DFT results

amorphous InGaZnO₄ quenched at 270 K/ps, Ga atom (bonded to 4 O at 1.78 to 1.94 Å), melt-quench model no. 3, without defects by LAK on r2SCAN geometries (remark: such values missed their lab check; a learned potential made the glass) -> gallium-71 quadrupolar coupling C_Q -25.0 MHz